Computed values

* ordered Mg0.5Cd0.5As2 in F222: r2SCAN shear modulus (VRH average) 20.82 GPa, isotropic Young's modulus in the Voigt–Reuss–Hill (VRH) scheme 53.96 GPa, maximum zone-centre vibrational frequency of the computational cell 294.3 cm⁻¹, mixing energy relative to CdAs2 and MgAs2 in the I4122 structure 2.369 meV atom⁻¹, Poisson's ratio νH in the Hill approximation 0.296, speed of sound (longitudinal, polycrystalline) 3.840 km s⁻¹
* HfAuIn in F-43m: PET-OMAD-S (machine-learned potential) shear modulus (VRH average) 56.40 GPa, isotropic Young's modulus in the Voigt–Reuss–Hill (VRH) scheme 147.1 GPa, elastic stiffness c11 184.6 GPa, elastic stiffness c12 95.21 GPa, elastic stiffness c44 65.89 GPa, Poisson's ratio νH in the Hill approximation 0.304
* FeCo3Sn8 in P422: PET-OMat-S (machine-learned potential) shear modulus (VRH average) 49.10 GPa, isotropic Young's modulus in the Voigt–Reuss–Hill (VRH) scheme 123.0 GPa, maximum zone-centre vibrational frequency of the computational cell 215.3 cm⁻¹, mixing energy relative to FeSn2 and CoSn2 in the I4/mcm structure 14.56 meV atom⁻¹, Poisson's ratio νH in the Hill approximation 0.253, speed of sound (longitudinal, polycrystalline) 4.124 km s⁻¹
* Hf3Ru3BP2 in P-62m: PET-OMat-S (machine-learned potential) shear modulus (VRH average) 99.77 GPa, isotropic Young's modulus in the Voigt–Reuss–Hill (VRH) scheme 257.6 GPa, elastic stiffness c11 338.4 GPa, elastic stiffness c12 126.1 GPa, elastic stiffness c13 160.3 GPa, elastic stiffness c33 281.9 GPa
* Sc3TiBi2P2 in P3m1: SevenNet-l3i5 (machine-learned potential) shear modulus (VRH average) 31.29 GPa, isotropic Young's modulus in the Voigt–Reuss–Hill (VRH) scheme 83.08 GPa, elastic stiffness c11 115.0 GPa, elastic stiffness c12 56.47 GPa, elastic stiffness c13 68.33 GPa, elastic stiffness c33 105.5 GPa
* ZnTlF3 in Pm-3m: PET-MAD-S 1.6 (machine-learned potential) shear modulus (VRH average) 32.15 GPa, isotropic Young's modulus in the Voigt–Reuss–Hill (VRH) scheme 85.23 GPa, elastic stiffness c11 122.3 GPa, elastic stiffness c12 60.90 GPa, elastic stiffness c44 33.15 GPa, Poisson's ratio νH in the Hill approximation 0.325
* Ca4AsSbO in I4mm: PET-OMat-S+D3(BJ) (machine-learned potential) shear modulus (VRH average) 38.60 GPa, isotropic Young's modulus in the Voigt–Reuss–Hill (VRH) scheme 93.64 GPa, elastic stiffness c11 117.0 GPa, elastic stiffness c12 30.02 GPa, elastic stiffness c13 27.85 GPa, elastic stiffness c33 88.45 GPa
* Sc3Cd3As3Se2S in Cm: SevenNet-l3i5 (machine-learned potential) shear modulus (VRH average) 9.62 GPa, isotropic Young's modulus in the Voigt–Reuss–Hill (VRH) scheme 27.06 GPa, maximum zone-centre vibrational frequency of the computational cell 276.0 cm⁻¹, mixing energy relative to CdScAsS and CdScAsSe in the R3m structure 0.046 meV atom⁻¹, Poisson's ratio νH in the Hill approximation 0.406, speed of sound (longitudinal, polycrystalline) 3.789 km s⁻¹
* ZnCa3O4 in Cmmm: PBEsol shear modulus (VRH average) 57.00 GPa, isotropic Young's modulus in the Voigt–Reuss–Hill (VRH) scheme 148.3 GPa, Poisson's ratio νH in the Hill approximation 0.301, speed of sound (longitudinal, polycrystalline) 6.983 km s⁻¹, transverse acoustic velocity vT in polycrystalline form 3.724 km s⁻¹
* AuZnGa in P-62m: PET-OMat-S (machine-learned potential) shear modulus (VRH average) 5.87 GPa, isotropic Young's modulus in the Voigt–Reuss–Hill (VRH) scheme 17.11 GPa, elastic stiffness c11 108.4 GPa, elastic stiffness c12 91.00 GPa, elastic stiffness c13 60.19 GPa, elastic stiffness c33 56.41 GPa
* NaAsS2 in C2/c: PET-MAD-S 1.6 (machine-learned potential) shear modulus (VRH average) 14.17 GPa, isotropic Young's modulus in the Voigt–Reuss–Hill (VRH) scheme 35.84 GPa, Poisson's ratio νH in the Hill approximation 0.265, speed of sound (longitudinal, polycrystalline) 3.865 km s⁻¹, transverse acoustic velocity vT in polycrystalline form 2.186 km s⁻¹, Debye temperature (elastic) 255.7 K
* VNb3Ta2AsP5 in Cm: SevenNet-0 (machine-learned potential) shear modulus (VRH average) 60.86 GPa, isotropic Young's modulus in the Voigt–Reuss–Hill (VRH) scheme 162.0 GPa, maximum zone-centre vibrational frequency of the computational cell 330.1 cm⁻¹, mixing energy relative to Ta2Nb4AsP5 and Ta2V4AsP5 in the Cm structure 9.230 meV atom⁻¹, Poisson's ratio νH in the Hill approximation 0.331, speed of sound (longitudinal, polycrystalline) 5.503 km s⁻¹